First-principles data

Formula & Space group & Case & Theory & Remark & Activation energy for net-transport (non-tracer) diffusion of Re along the c axis at 300 °C [eV] & log10 of the mass-transport (non-tracer) diffusion coefficient of Re along the c axis in cm²/s at 100 °C & log10 of the mass-transport (non-tracer) diffusion coefficient of Re along the c axis in cm²/s at 300 °C & log10 of the mass-transport (non-tracer) diffusion coefficient of Re along the c axis in cm²/s at 400 °C \\
\hline
Al6Re & Cmcm & 0.2 at.% excess Re & PBEsol + transition-state theory with r2SCAN vibrations & the same calculation in r2SCAN missed its lab check on diffusion in compounds; a lower path may exist & 2.80 & -39.5 & -26.3 & -22.6 \\